DFT results

Pb4SnSe3Te2 (Cm) / DFT (PBE) (remark: without LO-TO splitting) / highest phonon wavenumber at q = 0 (without LO–TO splitting): 139 1/cm
tetragonal ZrSnBa$_2$O$_6$ (P4/mmm) / PBE+D3(BJ)-ATM / ΔE$_f$: -2.84 eV per atom
PtNi3Si4 (Pm), -0.75% biaxial strain in the (001) plane / SevenNet-l3i5 (machine-learned potential) / ΔE vs. the undeformed cell: 0.863 meV per atom / direction-averaged in-plane stress σ$_{ip}$ (positive for tension): -1.454 GPa
W3MoO12 (I4mm), +1% uniaxial strain along [110] / DFT (LDA) / calculated direct gap E$_g$,dir: 0.315 eV